First-principles data

| formula | system | theory | remark | result |
|---|---|---|---|---|
| amorphous In-Zn oxide (In:Zn = 1:1) | In atom (neighbours O at 2.08, 2.10, 2.13, 2.17 and 2.21 Å; nearest metal In at 3.23 Å; 4.84 Å from the defect) at an O vacancy (charge +1; the missing O was bonded to 2 In and 1 Zn; nearest metals In at 2.0 Å, Zn at 2.1 Å, In at 2.3 Å, In at 3.1 Å and Zn at 3.8 Å) | DFT-r2SCAN | a learned potential made the glass; it may ionize in a larger cell; this form is never the stable one in HSE06 | net s spin on the atom (in its PAW sphere) 0.002 electrons; net p spin on the atom (in its PAW sphere) 0.001 electrons; net d spin on the atom (in its PAW sphere) 0.001 electrons |
| [Hf(HO$_2$)$_2$(OH)$_2$(H$_2$O)$_2$] dissolved in water | distorted pentagonal bipyramidal, singlet, ligand bound by 2 O and 1 OH, protonated at O and coordinated O; ligand, in any protonation state: peroxide | B3LYP-D4/C-PCM with no outer waters | - | O-H bond length of the most positive H 0.972 Å; zero-point energy 283.3 kJ/mol; coordination number of Hf 7 |
| Cu in place of one Ru atom 4.6 Å below the Ru(10-10) surface | - | rev-vdW-DF2 | - | height of Cu above the clean surface's top atoms -4.61 Å; displacement of Cu from the lattice site 0.02 Å; distance from Cu to the nearest Ru 2.65 Å; Bader charge of Cu 0.06 e; largest displacement of a host atom 0.04 Å |
| bcc W(110)/O (7 atoms/nm²)/bcc W(110) interface | listed from the bottom up, close-packed rows parallel | RPBE | the same calculation in r2SCAN missed its lab check; an idealized interface | work of separation (at the weakest cut) 2.94 J/m² |